Within r2SCAN+rVV10, the reaction Si-Si + NH3 → Si-NH2 + H-Si of one molecule with one Si-Si bond in Si44O66 model of amorphous SiOₓ with x = 1.5 (at one 2.42 Å bond picked for a low transition state, with the attacked Si bonded to 2 O and 2 Si, and the leaving Si to 2 O and 2 Si at angles of 102°, 111° and 117° to the bond, in the product) (remark: the glass is a bond-switching model) is found to have an interatomic distance between the attacked and leaving silicon atoms of 4.26 Å, a separation between the Si under attack and the incoming molecule's N of 1.69 Å, a N(molecule)–H(transferred) distance of 4.81 Å and a distance d(Si–H) between the leaving and transferred atoms of 1.49 Å.